At the TM level, VS2 [R-3m] (remark: not the ground state; doubtful) shows a near-Fermi-level density of states (DOS, window half-width ≈ 0.2 eV) of 0.787 states/eV per atom and a Fermi-surface average of vF of 2.812 10⁵ m/s.
According to r²SCAN+SOC, BaMgAl [I4/mmm] (-2% strain applied along the [110] axis) has a near-Fermi-level density of states (DOS, window half-width ≈ 0.2 eV) of 0.626 states/eV per atom, a strain energy of 1.851 meV atom⁻¹ and a σ (uniaxial, tension positive) of -0.961 GPa.
According to MS2, Ta2Si3C4Ge [I-4m2] has a near-Fermi-level density of states (DOS, window half-width ≈ 0.2 eV) of 0.524 states/eV per atom.
At the LDA level, Mg4LaY [F-43m] (-3% biaxial strain in the (110) plane) shows a near-Fermi-level density of states (DOS, window half-width ≈ 0.2 eV) of 1.064 states/eV per atom.